HSE predicts that Cs2NaMnF6 (space group C2/m) has a largest magnitude of the magnetisation integrated over one Mn-centred atomic sphere of 3.31 μB. r²SCAN gives MnCo2NiN (space group P4/mmm) a Mn-site Vzz of -4.74 ×10²¹ V/m², a η of the EFG at Mn of 0.00, an abs(CQ) for Mn of 37.8 MHz, a frequency of the uppermost Mn NQR line of 11.4 MHz, a Co-site Vzz of 1.81 ×10²¹ V/m² and a η of the EFG at Co of 0.45. r²SCAN gives Si (space group C2/m) an effective mass of electrons along the crystallographic b axis of 0.15 m_e, an electron effective mass me* at 11° to [101] of 0.34 m_e and an electron effective mass me* at 30° to [10−1] of 2.0 m_e. As measured, Si (phase not stated) has an electron mass of 0.19 m_e (smallest effective mass). r²SCAN predicts that Zn4B6O12Te (space group I-43m) has a band gap pressure coefficient of 41.8 meV/GPa, a theoretical V(dE_g/dV) of -7.93 eV, a theoretical direct-gap volume deformation potential aV of -7.93 eV and a bulk modulus (K) of 190 GPa. r²SCAN predicts that Sr3Ag2 (space group R-3) has a mean Sr Bader volume of 28.0 Å³ and a mean Ag Bader volume of 47.5 Å³. HSE predicts that Rb4Nd3ErO8 (space group R-3m) (remark: 4f levels left out) has a theoretical band gap of 4.81 eV. r²SCAN predicts that PtGaAl4 (space group I4_1/amd) has an elastic stiffness constant C11 of 157 GPa, an elastic stiffness constant C12 of 82.8 GPa, an elastic stiffness constant C13 of 79.9 GPa, an elastic stiffness constant C33 of 174 GPa, an elastic stiffness constant C44 of 73.9 GPa and an elastic stiffness constant C66 of 76.5 GPa. r²SCAN gives IrZnIn4 (space group I4/mcm) an electron occupation of the 5d subshell per iridium atom of 8.2, a band center ε_5d − EF of occupied Ir states of -2.57 eV, an electron occupation of the 3d subshell per zinc atom of 10, a band center ε_3d − EF of occupied Zn states of -7.47 eV, an electron occupation of the 5s subshell per indium atom of 1.1 and a band center ε_5s − EF of occupied In states of -5.56 eV.